First-principles data

PET-MAD-S 1.6+D3(BJ) (machine-learned potential) run on AlGa4AsPSb3 (P1) finished: relative energy taking the P1 atomic ordering with 80% unlike-species pairs as zero = 4.153 meV/atom